DFT results

zirconium triselenide in P2_1/m by HSE06, on rev-vdW-DF2's cells → change in the HSE06 energy gap upon 1% in-plane stretching 207 meV